Calculated properties

magnesium pyrovanadate (C2/m) by GGA-PBEsol -> hole mass (harmonic mean over directions) 1.971 m_e, shear modulus (Hill average) 44.32 GPa, Young's modulus (Hill average) 117.6 GPa, Poisson's ratio (Hill average) 0.327, longitudinal speed of sound in a polycrystal 7.239 km/s